Computed values

compound & symmetry & functional & bulk modulus [GPa] \\
\hline
ordered NbW$_{0.5}$Mo$_{0.5}$ & F$\bar{4}$3m & SevenNet-0 (machine-learned potential) & 246 \\